| Crystal | Space group | Functional | Mean distance from the Lu site to its 4 nearest neighbours [Å] |
|---|---|---|---|
| In3LuO6 | Cm, No. 8 | PBE | 2.199 |